Calculated properties

formula & symmetry & system & theory & remark & result \\
\hline
tetragonal ordered Mg$_{0.5}$Zn$_{0.5}$Te & P$\bar{4}$m2 & antisite Zn on the Te sublattice & DD-RSH-CAM & - & E(−1/−2) - E$_{VBM}$ 2.69 eV; E$_{CBM}$ - E(−1/−2) 0.43 eV \\
MgCdGe2As4 & I-4 & In on Cd's site & HSE06 & - & E(+1/0) - E$_{VBM}$ 1.11 eV; E$_{CBM}$ - E(+1/0) 0.00 eV \\
rhombohedral Cd1 In4 P4 Se1 & R3m & Li dopant on a Cd site & r2SCAN+rVV10 with HSE06 band edges & - & E(0/−1) - E$_{VBM}$ 0.06 eV; E$_{CBM}$ - E(0/−1) 1.19 eV \\
rhombohedral N3 Sc1 W1 & R3c & antisite N on the W sublattice & r2SCAN with HSE06 band edges & - & E(+3/−1) - E$_{VBM}$ 1.49 eV; E$_{CBM}$ - E(+3/−1) 0.95 eV \\
theta-aluminum oxide & - & defect pair of a Hf dopant on an Al site and a Hf dopant on an Al site & r2SCAN & - & E(+2/+1) - E$_{VBM}$ 3.86 eV; E(+1/0) - E$_{VBM}$ 4.38 eV \\
monoclinic Al1 Ca3 N3 & P2$_1$/c & C dopant on a N site, on the 4e position, fractional coordinates 0.26, 0.62, 0.53 & HSE06 & - & E(+1/0) - E$_{VBM}$ 0.84 eV; E$_{CBM}$ - E(+1/0) 2.80 eV; E(0/−1) - E$_{VBM}$ 1.63 eV; E$_{CBM}$ - E(0/−1) 2.01 eV \\
SrCuScS3 & Cmcm & N on S's site, site 4c at 0 0.93 0.25 & DD-RSH-CAM & - & E(+2/−1) - E$_{VBM}$ 0.42 eV; E$_{CBM}$ - E(+2/−1) 1.97 eV \\
monoclinic O2 Sb2 Se3 Sr2 & C2/m & N dopant on a Se site, atomic position 4i: 0.37, 0, 0.3 & DD-RSH-CAM & By its imaginary polar vibration the perfect crystal would distort at 0 K, and these numbers are for the undistorted form & E(0/−1) - E$_{VBM}$ 0.00 eV; E$_{CBM}$ - E(0/−1) 1.23 eV \\